Formula; Symmetry; Case; Functional; Calculated VBM–CBM gap [eV]
MgPbSe2; P4/mmm, No. 123; ordering with P-1 symmetry, 67% of pairs unlike; GAM; 0.00
BaMgOSb2Sr2; I4mm, No. 107; -; r²SCAN; 1.31
Ga4P3Sb; P63mc, No. 186; -; HSE; 1.28
FeNb2S6; Cm, No. 8; -; DSH; 1.76